Simulation summary

With HSE06, we obtain for a Te substitutional on S (TeS) (next to 2 Cd and 2 Zn) in ordered Cd0.5Zn0.5S [I-4m2, No. 119] (1 in every 16 substituted) a substitutional energy of 0.9 eV.
Calculations on a Sn substitutional on Al (SnAl) (site 2 of 5) in In2Al5As7 [Cm, No. 8] (1 in every 15 substituted) with r²SCAN (remark: doubtful) yield a substitutional energy of 2.0 eV.